First-principles data

amorphous Ga₂O₃ (a-Ga₂O₃), Ga atom (neighbours O at 1.89, 1.91, 1.92, 1.97 and 2.07 Å; nearest metal Ga at 2.86 Å; 4.48 Å from the defect) at an O vacancy (charge +1; the missing O was bonded to 3 Ga; nearest metals Ga at 1.8 Å, Ga at 2.1 Å, Ga at 3.0 Å, Ga at 3.2 Å and Ga at 3.3 Å)
functional: LAK on r²SCAN geometries
remark: not checked against measurements; a learned potential made the glass; the isotropic part lacks core polarization; this form is never the stable one in HSE06
isotropic hyperfine parameter for ⁶⁹Ga: 22.2 MHz
principal value of A(⁶⁹Ga) with the smallest magnitude: 21.2 MHz
intermediate-magnitude ⁶⁹Ga A-tensor principal component: 21.3 MHz
largest-magnitude principal value of the ⁶⁹Ga hyperfine tensor: 24.2 MHz

amorphous Ga-Zn oxide (Ga:Zn = 5:1), Ga atom (neighbours O at 1.86, 1.88, 1.96 and 2.00 Å; H at 1.78 Å; nearest metal Ga at 3.00 Å; 1.78 Å from the defect) at an O vacancy holding one H (charge 0; as H on metal; the missing O was bonded to 3 Ga; nearest metals Ga at 1.6 Å, Ga at 1.8 Å, Ga at 2.0 Å, Ga at 3.5 Å and Ga at 3.5 Å)
functional: LAK on r²SCAN geometries
remark: not checked against measurements; a learned potential made the glass; the structure isn't a minimum in HSE06; the isotropic part lacks core polarization; this form is never the stable one in HSE06
isotropic hyperfine parameter for ⁶⁹Ga: 301 MHz
principal value of A(⁶⁹Ga) with the smallest magnitude: 281 MHz
intermediate-magnitude ⁶⁹Ga A-tensor principal component: 284 MHz
largest-magnitude principal value of the ⁶⁹Ga hyperfine tensor: 338 MHz

amorphous InGaZnO4 (cooled at 3 K/ps), Ga atom (neighbours O at 1.81, 1.85 and 1.94 Å; nearest metal Zn at 2.99 Å; 1.82 Å from the defect) with the most spin in its sphere at an O vacancy (charge +1; the missing O was bonded to 1 In, 1 Ga and 2 Zn; nearest metals Ga at 1.8 Å, Zn at 2.1 Å, Zn at 2.5 Å, In at 2.6 Å and Ga at 3.5 Å)
functional: DFT-r2SCAN
remark: not checked against measurements; a learned potential made the glass; it may ionize in a larger cell; this method's Ga and In couplings were 30 to 70% too small in two measured radicals; the isotropic part lacks core polarization; this form is never the stable one in HSE06
isotropic hyperfine parameter for ⁶⁹Ga: 1354 MHz
principal value of A(⁶⁹Ga) with the smallest magnitude: 1302 MHz
intermediate-magnitude ⁶⁹Ga A-tensor principal component: 1304 MHz
largest-magnitude principal value of the ⁶⁹Ga hyperfine tensor: 1455 MHz

amorphous Ga-Zn oxide (Ga:Zn = 1:1), Ga atom (neighbours O at 1.82, 1.85, 1.86 and 1.93 Å; nearest metal Ga at 2.83 Å; 4.56 Å from the defect) at an O vacancy (charge +1; the missing O was bonded to 2 Ga and 1 Zn; nearest metals Ga at 1.8 Å, Zn at 2.1 Å, Ga at 2.6 Å, Zn at 3.2 Å and Ga at 3.5 Å)
functional: HSE06 on r²SCAN geometries
remark: not checked against measurements; a learned potential made the glass; this method's Ga and In couplings were 30 to 70% too small in two measured radicals; the isotropic part lacks core polarization; this form is never the stable one in HSE06
isotropic hyperfine parameter for ⁶⁹Ga: 83.8 MHz
principal value of A(⁶⁹Ga) with the smallest magnitude: 80.2 MHz
intermediate-magnitude ⁶⁹Ga A-tensor principal component: 80.5 MHz
largest-magnitude principal value of the ⁶⁹Ga hyperfine tensor: 90.7 MHz

amorphous Ga-Zn oxide (Ga:Zn = 2:1), Ga atom (neighbours O at 1.82, 1.95, 1.96, 2.01 and 2.10 Å; nearest metal Ga at 3.00 Å; 5.12 Å from the defect) at an O vacancy (charge +1; the missing O was bonded to 3 Ga; nearest metals Ga at 1.7 Å, Ga at 2.4 Å, Zn at 3.3 Å, Zn at 3.4 Å and Ga at 3.5 Å)
functional: LAK on r²SCAN geometries
remark: not checked against measurements; a learned potential made the glass; the isotropic part lacks core polarization; this form is never the stable one in HSE06
isotropic hyperfine parameter for ⁶⁹Ga: 18.4 MHz
principal value of A(⁶⁹Ga) with the smallest magnitude: 17.8 MHz
intermediate-magnitude ⁶⁹Ga A-tensor principal component: 17.8 MHz
largest-magnitude principal value of the ⁶⁹Ga hyperfine tensor: 19.6 MHz

amorphous InGaZnO_x (In/Ga/Zn molar ratio 1/3/2), Ga atom (neighbours O at 1.84, 1.90, 1.99, 2.05 and 2.32 Å; H at 1.95 Å; nearest metal Zn at 2.74 Å; 1.95 Å from the defect) at interstitial H (charge 0; as H on metal; nearest metals Zn at 1.8 Å, Ga at 1.9 Å, Ga at 2.8 Å, Ga at 2.8 Å and Zn at 3.1 Å)
functional: HSE06 on r²SCAN geometries
remark: a learned potential made the glass; this method's Ga and In couplings were 30 to 70% too small in two measured radicals; the isotropic part lacks core polarization; this form is never the stable one in HSE06
isotropic hyperfine parameter for ⁶⁹Ga: -238 MHz
principal value of A(⁶⁹Ga) with the smallest magnitude: -216 MHz
intermediate-magnitude ⁶⁹Ga A-tensor principal component: -247 MHz
largest-magnitude principal value of the ⁶⁹Ga hyperfine tensor: -252 MHz

amorphous In-Ga oxide (In:Ga = 1:5), Ga atom (neighbours O at 1.88, 1.89, 1.93 and 1.94 Å; H at 1.96 Å; nearest metal Ga at 2.93 Å; 1.96 Å from the defect) at an O vacancy holding two H (charge +1; as H2; the missing O was bonded to 3 Ga; nearest metals Ga at 2.2 Å, Ga at 2.2 Å, Ga at 2.5 Å, In at 3.5 Å and Ga at 3.7 Å)
functional: HSE06 on r²SCAN geometries
remark: not checked against measurements; a learned potential made the glass; it may ionize in a larger cell; this method's Ga and In couplings were 30 to 70% too small in two measured radicals; the isotropic part lacks core polarization; this form is never the stable one in HSE06
isotropic hyperfine parameter for ⁶⁹Ga: 905 MHz
principal value of A(⁶⁹Ga) with the smallest magnitude: 868 MHz
intermediate-magnitude ⁶⁹Ga A-tensor principal component: 870 MHz
largest-magnitude principal value of the ⁶⁹Ga hyperfine tensor: 978 MHz

amorphous In-Ga-Zn oxide (In:Ga:Zn = 1:4:1), Ga atom (neighbours O at 1.86, 1.91, 1.92 and 2.13 Å; H at 1.83 Å; nearest metal Ga at 3.00 Å; 1.83 Å from the defect) with the most spin in its sphere at an O vacancy holding two H (charge +1; as H2; the missing O was bonded to 1 In and 2 Ga; nearest metals Ga at 2.1 Å, In at 2.5 Å, Ga at 2.6 Å, Ga at 2.9 Å and Ga at 3.4 Å)
functional: LAK on r²SCAN geometries
remark: not checked against measurements; a learned potential made the glass; the isotropic part lacks core polarization; this form is never the stable one in HSE06
isotropic hyperfine parameter for ⁶⁹Ga: 1455 MHz
principal value of A(⁶⁹Ga) with the smallest magnitude: 1390 MHz
intermediate-magnitude ⁶⁹Ga A-tensor principal component: 1392 MHz
largest-magnitude principal value of the ⁶⁹Ga hyperfine tensor: 1585 MHz

amorphous InGaZnO_x (In/Ga/Zn molar ratio 1/2/1), Ga atom (neighbours O at 1.85, 1.89, 2.06 and 2.08 Å; H at 1.69 Å; nearest metal Zn at 2.88 Å; 1.69 Å from the defect) at an O vacancy holding one H (charge 0; as H on metal; the missing O was bonded to 2 In, 1 Ga and 1 Zn; nearest metals In at 1.7 Å, Zn at 1.9 Å, Ga at 2.5 Å, In at 2.7 Å and Zn at 3.9 Å)
functional: HSE06 on r²SCAN geometries
remark: not checked against measurements; a learned potential made the glass; this method's Ga and In couplings were 30 to 70% too small in two measured radicals; the isotropic part lacks core polarization; this form is never the stable one in HSE06
isotropic hyperfine parameter for ⁶⁹Ga: 511 MHz
principal value of A(⁶⁹Ga) with the smallest magnitude: 489 MHz
intermediate-magnitude ⁶⁹Ga A-tensor principal component: 491 MHz
largest-magnitude principal value of the ⁶⁹Ga hyperfine tensor: 555 MHz